Calculated properties

r2SCAN molecular dynamics run on pristine Cu(110), recoil ejection of Cu from the surface, 0.72 nm² cell at 0 K, one run after an energy transfer of 4.723 eV knocks the outermost Cu outward along the normal, initially 7 Cu–Cu bonds to the surface finished: backward pull on the Cu atom 154.33 fs into the trajectory = 0.32 eV/Å